{"compound": "cementite-type Ni₃C", "method": "rSCAN", "remark": "doubtful: it includes the strain energy of another functional's geometry", "relative energy vs. the R-3c polymorph [meV per atom]": 27.14}
{"compound": "CaIrO3-type Ga₂O₃", "space_group": "Cmcm", "method": "GFN1-xTB (tight binding)", "relative energy vs. the R-3c polymorph [meV per atom]": 236.1}